Computed values

When a free-standing 1.86 nm thick (100) film of ScAl (Pm-3m) (11 atomic layers, both faces Al-terminated, 300 K, current along [010]) is calculated with r2SCAN meta-GGA (remark: not checked against measurements), the G_ball/W is 9.31 G₀/nm, the ballistic conductance per unit area is 0.389 ×10¹⁵ S/m², the conductance per unit cross section relative to bulk in the ballistic limit is 1.03 and the CRTA conductivity divided by the bulk value at identical τ is 1.02.
We ran PBEsol + non-self-consistent spin-orbit coupling on rescaled r²SCAN geometries on a free-standing (010) nanofilm (thickness 1.7 nm) of HfSi2 (Cmcm) (11 atomic planes, Si termination top and bottom, bulk-truncated d_12(Si–Hf) = 2.10 Å, 300 K, I ∥ [100]) (remark: not checked against measurements) and found that its G_ball/W is 11.3 G₀/nm, its ballistic conductance per unit area is 0.517 ×10¹⁵ S/m², its conductance per unit cross section relative to bulk in the ballistic limit is 1.40 and its CRTA conductivity divided by the bulk value at identical τ is 1.18.
We ran RPBE on rescaled r²SCAN geometries on a free-standing 1.13 nm thick (10-11) film of TaSi2 (P6222) (29 atomic layers, both faces Si-terminated and cut 0.67 Å above the next Si layer, 300 K, current along [1-210]) (remark: not checked against measurements) and found that its ballistic conductance per width G/W at -0.2 eV relative to the Fermi level is 4.46 G₀/nm, its ballistic conductance per width G/W at -0.1 eV relative to the Fermi level is 3.86 G₀/nm, its ballistic conductance per width G/W at +0.1 eV relative to the Fermi level is 2.93 G₀/nm and its ballistic conductance per width G/W at +0.2 eV relative to the Fermi level is 2.30 G₀/nm.
When a free-standing 0.43 nm thick (10-11) film of NbSi2 (P6222) (11 atomic layers, both faces Si-terminated and cut 0.67 Å above the next Si layer, 300 K, current along [1-210]) is calculated with r2SCAN meta-GGA (remark: not checked against measurements; the relaxation wasn't fully converged; magnetic here, unlike the bulk, perhaps spuriously; functionals differ widely on its moments; very sensitive to the Fermi level), the G_ball/W is 1.00 G₀/nm, the ballistic conductance per unit area is 0.181 ×10¹⁵ S/m², the conductance per unit cross section relative to bulk in the ballistic limit is 0.505, the CRTA conductivity divided by the bulk value at identical τ is 0.303 and the majority-spin fraction of the ballistic conductance is 40 %.
When a free-standing (110) nanofilm (thickness 1.74 nm) of TaC (Fm-3m) (conduction along [1-10] at 300 K, 11 atomic planes thick) is calculated with r2SCAN meta-GGA (remark: not checked against measurements), the ballistic conductance per width G/W at -0.2 eV relative to the Fermi level is 15.6 G₀/nm, the ballistic conductance per width G/W at -0.1 eV relative to the Fermi level is 15.7 G₀/nm, the ballistic conductance per width G/W at +0.1 eV relative to the Fermi level is 15.3 G₀/nm and the ballistic conductance per width G/W at +0.2 eV relative to the Fermi level is 14.4 G₀/nm.
When a free-standing (101) nanofilm (thickness 1.76 nm) of Ta2Si (I4/mcm) (27 atomic planes, Ta termination top and bottom, bulk-truncated d_12(Ta–Si) = 0.34 Å, 300 K, I ∥ [010]) is calculated with PBEsol + non-self-consistent spin-orbit coupling on rescaled r²SCAN geometries (remark: not checked against measurements), the ballistic conductance per width G/W at -0.2 eV relative to the Fermi level is 4.24 G₀/nm, the ballistic conductance per width G/W at -0.1 eV relative to the Fermi level is 4.29 G₀/nm, the ballistic conductance per width G/W at +0.1 eV relative to the Fermi level is 3.72 G₀/nm and the ballistic conductance per width G/W at +0.2 eV relative to the Fermi level is 3.99 G₀/nm.
We ran RPBE on rescaled r²SCAN geometries on a free-standing (001) nanofilm (thickness 2.12 nm) of Os2Al3 (I4/mmm) (15 atomic planes, Al termination top and bottom, bulk-truncated d_12(Al–Os) = 1.26 Å, 300 K, I ∥ [010]) (remark: not checked against measurements) and found that its G_ball/W is 14.3 G₀/nm, its ballistic conductance per unit area is 0.514 ×10¹⁵ S/m², its conductance per unit cross section relative to bulk in the ballistic limit is 0.957 and its CRTA conductivity divided by the bulk value at identical τ is 1.04.
We ran PBEsol + non-self-consistent spin-orbit coupling on rescaled r²SCAN geometries on a free-standing (110) nanofilm (thickness 1.48 nm) of OsAl (Pm-3m) (conduction along [1-10] at 300 K, 7 atomic planes thick) (remark: not checked against measurements) and found that its ballistic conductance per width G/W at -0.2 eV relative to the Fermi level is 16.5 G₀/nm, its ballistic conductance per width G/W at -0.1 eV relative to the Fermi level is 16.3 G₀/nm, its ballistic conductance per width G/W at +0.1 eV relative to the Fermi level is 14.6 G₀/nm and its ballistic conductance per width G/W at +0.2 eV relative to the Fermi level is 13.9 G₀/nm.
We ran r2SCAN meta-GGA on a free-standing 1.28 nm thick (0001) film of WC (P-6m2) (9 atomic layers, both faces W-terminated, with 6.8 Cl atoms/nm² adsorbed in an ordered layer on the top face, 300 K, current along [1-100]) (remark: not checked against measurements; the adsorbed atoms are so close that they probably repel and overlap) and found that its ballistic conductance per width G/W at -0.2 eV relative to the Fermi level is 5.33 G₀/nm, its ballistic conductance per width G/W at -0.1 eV relative to the Fermi level is 5.33 G₀/nm, its ballistic conductance per width G/W at +0.1 eV relative to the Fermi level is 6.01 G₀/nm and its ballistic conductance per width G/W at +0.2 eV relative to the Fermi level is 6.02 G₀/nm.
When a free-standing 0.17 nm thick (010) film of PdSi (Pnma) (1 atomic layer, 300 K, current along [100]) is calculated with PBEsol on rescaled r²SCAN geometries (remark: not checked against measurements; as cut, the layer is separate chains rather than a bonded sheet; partly reconstructed from the ideal cut), the G_ball/W is 2.34 G₀/nm, the ballistic conductance per unit area is 1.06 ×10¹⁵ S/m², the conductance per unit cross section relative to bulk in the ballistic limit is 1.75 and the CRTA conductivity divided by the bulk value at identical τ is 0.787.
We ran PBEsol on rescaled r²SCAN geometries on a free-standing 0.43 nm thick (100) film of W2N (I41/amd) (2 atomic layers, 300 K, current along [001]) (remark: not checked against measurements) and found that its G_ball/W is 5.60 G₀/nm, its ballistic conductance per unit area is 1.01 ×10¹⁵ S/m², its conductance per unit cross section relative to bulk in the ballistic limit is 1.36 and its CRTA conductivity divided by the bulk value at identical τ is 1.15.
When a free-standing 1.25 nm thick (0001) film of Pd2Si (P-62m) (7 atomic layers, both faces Pd/Si-terminated and cut 1.75 Å above the next Pd/Si layer, 300 K, current along [11-20]) is calculated with RPBE on rescaled r²SCAN geometries (remark: not checked against measurements), the ballistic conductance per width G/W at -0.2 eV relative to the Fermi level is 5.31 G₀/nm, the ballistic conductance per width G/W at -0.1 eV relative to the Fermi level is 4.31 G₀/nm, the ballistic conductance per width G/W at +0.1 eV relative to the Fermi level is 4.43 G₀/nm and the ballistic conductance per width G/W at +0.2 eV relative to the Fermi level is 5.24 G₀/nm.
When a free-standing 0.66 nm thick (112) film of NbP (I41md) (6 atomic layers, unlike faces with the top one Nb-terminated, with 3.4 F atoms/nm² adsorbed in an ordered layer on the top face, 300 K, current along [1-10]) is calculated with r2SCAN meta-GGA (remark: not checked against measurements; magnetic here, unlike the bulk, perhaps spuriously; functionals differ widely on its moments; another spin state competes), the G_ball/W is 2.59 G₀/nm, the ballistic conductance per unit area is 0.306 ×10¹⁵ S/m², the conductance per unit cross section relative to bulk in the ballistic limit is 4.63, the CRTA conductivity divided by the bulk value at identical τ is 1.79, the majority-spin fraction of the ballistic conductance is 72 % and the ballistic conductance relative to the clean film along the same crystal direction is 2.14.
When a free-standing (100) nanofilm (thickness 0.69 nm) of NbAs (I41md) (thickness: 4 atomic layers, top-side adsorbate: ordered N at 2.4 atoms/nm², temperature: 300 K, transport direction: [010]) is calculated with r2SCAN meta-GGA (remark: not checked against measurements; magnetic here, unlike the bulk, perhaps spuriously; functionals differ widely on its moments), the G_ball/W is 1.88 G₀/nm, the ballistic conductance per unit area is 0.210 ×10¹⁵ S/m², the conductance per unit cross section relative to bulk in the ballistic limit is 4.16, the CRTA conductivity divided by the bulk value at identical τ is 1.46 and the majority-spin fraction of the ballistic conductance is 28 %.
We ran RPBE on rescaled r²SCAN geometries on a free-standing (10-10) nanofilm (thickness 1.84 nm) of Cu2Al3 (P-3m1) (16 atomic layers thick, Al-terminated top and bottom, current in the [0001] direction at 300 K) (remark: not checked against measurements) and found that its G_ball/W is 9.74 G₀/nm, its ballistic conductance per unit area is 0.401 ×10¹⁵ S/m², its conductance per unit cross section relative to bulk in the ballistic limit is 0.654 and its CRTA conductivity divided by the bulk value at identical τ is 0.426.
We ran RPBE on rescaled r²SCAN geometries on a free-standing (110) nanofilm (thickness 1.25 nm) of PtAl2 (Fm-3m) (conduction along [001] at 300 K, 6 atomic planes thick) (remark: not checked against measurements) and found that its ballistic conductance per width G/W at -0.2 eV relative to the Fermi level is 12.9 G₀/nm, its ballistic conductance per width G/W at -0.1 eV relative to the Fermi level is 12.8 G₀/nm, its ballistic conductance per width G/W at +0.1 eV relative to the Fermi level is 11.3 G₀/nm and its ballistic conductance per width G/W at +0.2 eV relative to the Fermi level is 10.4 G₀/nm.
When a free-standing (100) nanofilm (thickness 1.1 nm) of TaN (Fm-3m) (conduction along [011] at 300 K, 5 atomic planes thick) is calculated with PBEsol + non-self-consistent spin-orbit coupling on rescaled r²SCAN geometries (remark: not checked against measurements), the ballistic conductance per width G/W at -0.2 eV relative to the Fermi level is 15.7 G₀/nm, the ballistic conductance per width G/W at -0.1 eV relative to the Fermi level is 16.1 G₀/nm, the ballistic conductance per width G/W at +0.1 eV relative to the Fermi level is 16.1 G₀/nm and the ballistic conductance per width G/W at +0.2 eV relative to the Fermi level is 15.7 G₀/nm.
We ran RPBE on rescaled r²SCAN geometries on a free-standing (001) nanofilm (thickness 2.85 nm) of TaP (I41md) (at 300 K, transport along the less conducting in-plane <100> axis, 20 atomic planes, top and bottom surfaces differ, upper one terminated by Ta) (remark: not checked against measurements; functionals differ widely on its moments) and found that its ballistic conductance per width G/W at -0.2 eV relative to the Fermi level is 12.1 G₀/nm, its ballistic conductance per width G/W at -0.1 eV relative to the Fermi level is 11.1 G₀/nm, its ballistic conductance per width G/W at +0.1 eV relative to the Fermi level is 6.57 G₀/nm and its ballistic conductance per width G/W at +0.2 eV relative to the Fermi level is 5.17 G₀/nm.
When a free-standing (0001) nanofilm (thickness 0.79 nm) of Co (P63/mmc) (thickness: 4 atomic layers, top-side adsorbate: ordered H at 9.6 atoms/nm², temperature: 300 K, transport direction: [1-100]) is calculated with DFT (PBEsol) (remark: not checked against measurements), the ballistic conductance per width G/W at -0.2 eV relative to the Fermi level is 10.5 G₀/nm, the ballistic conductance per width G/W at -0.1 eV relative to the Fermi level is 11.4 G₀/nm, the ballistic conductance per width G/W at +0.1 eV relative to the Fermi level is 12.9 G₀/nm and the ballistic conductance per width G/W at +0.2 eV relative to the Fermi level is 14.1 G₀/nm.
We ran RPBE on rescaled r²SCAN geometries on a free-standing (010) nanofilm (thickness 0.62 nm) of TiSi2 (Fddd) (at 300 K with current in the [100] direction, ordered hydrogen adatoms on the upper surface at 4.9 per nm², 9 atomic planes, both surfaces ending in silicon and cut 0.72 Å above the nearest underlying titanium plane, axes a, b, c in order of increasing length) (remark: not checked against measurements) and found that its G_ball/W is 2.61 G₀/nm, its ballistic conductance per unit area is 0.325 ×10¹⁵ S/m², its conductance per unit cross section relative to bulk in the ballistic limit is 0.491, its CRTA conductivity divided by the bulk value at identical τ is 0.267 and its ballistic conductance relative to the clean film along the same crystal direction is 0.657.
When a free-standing (111) nanofilm (thickness 2.84 nm) of Al2Sc (Fd-3m) (25 atomic planes, Al termination top and bottom, bulk-truncated d_12(Al–Sc) = 1.64 Å, 300 K, I ∥ [1-21]) is calculated with r2SCAN meta-GGA (remark: not checked against measurements), the G_ball/W is 15.3 G₀/nm, the ballistic conductance per unit area is 0.418 ×10¹⁵ S/m², the conductance per unit cross section relative to bulk in the ballistic limit is 0.764 and the CRTA conductivity divided by the bulk value at identical τ is 0.632.
We ran PBEsol on rescaled r²SCAN geometries on a free-standing (112) nanofilm (thickness 2.97 nm) of Al3Ti (I4/mmm) (TiAl3-type structure, 13 atomic layers, 300 K, conduction along [1-10]) (remark: not checked against measurements; functionals differ widely on its moments) and found that its ballistic conductance per width G/W at -0.2 eV relative to the Fermi level is 13.9 G₀/nm, its ballistic conductance per width G/W at -0.1 eV relative to the Fermi level is 12.6 G₀/nm, its ballistic conductance per width G/W at +0.1 eV relative to the Fermi level is 11.3 G₀/nm and its ballistic conductance per width G/W at +0.2 eV relative to the Fermi level is 11.4 G₀/nm.
When a free-standing (001) nanofilm (thickness 2.86 nm) of Ru2Al3 (I4/mmm) (20 atomic planes, Al termination top and bottom, bulk-truncated d_12(Al–Ru) = 1.26 Å, 300 K, I ∥ [010]) is calculated with PBEsol on rescaled r²SCAN geometries (remark: not checked against measurements), the ballistic conductance per width G/W at -0.2 eV relative to the Fermi level is 21.5 G₀/nm, the ballistic conductance per width G/W at -0.1 eV relative to the Fermi level is 19.5 G₀/nm, the ballistic conductance per width G/W at +0.1 eV relative to the Fermi level is 17.0 G₀/nm and the ballistic conductance per width G/W at +0.2 eV relative to the Fermi level is 16.0 G₀/nm.
When a free-standing 1.78 nm thick (10-10) film of Ti (P63/mmc) (14 atomic layers, both faces Ti-terminated and cut 0.85 Å above the next layer, 300 K, current along [0001]) is calculated with r2SCAN meta-GGA (remark: not checked against measurements; magnetic here, unlike the bulk, perhaps spuriously; functionals differ widely on its moments; the density wasn't fully converged; its bands differ slightly from the self-consistent ones), the G_ball/W is 12.9 G₀/nm, the ballistic conductance per unit area is 0.560 ×10¹⁵ S/m², the conductance per unit cross section relative to bulk in the ballistic limit is 0.817, the CRTA conductivity divided by the bulk value at identical τ is 0.655 and the majority-spin fraction of the ballistic conductance is 51 %.